Calculations on Ga<sub>2</sub>V<sub>2</sub>S<sub>5</sub> [R3m, no. 160] (start: r²SCAN) with spin-polarised G0W0@r2SCAN (with r2SCAN+U's spin-orbit coupling added) yield a fundamental gap from one-shot GW on top of r2SCAN with SOC included of 0.91 eV, a splitting between majority- and minority-spin CBMs in r²SCAN-based G0W0 with spin-orbit interaction of 0.00 eV and an onset of unoccupied d states measured from the conduction band bottom (G0W0+SOC, r2SCAN starting point) of 1.25 eV.